| crystal | space group | functional | calculated smallest direct gap [eV] | experiment |
|---|---|---|---|---|
| Ga4SbAs3 | P-43m | HSE | 0.785 | GaAs0.75Sb0.25 (alloy, F-43m): band gap = 1.08 eV (film, 300 K, photoemission) |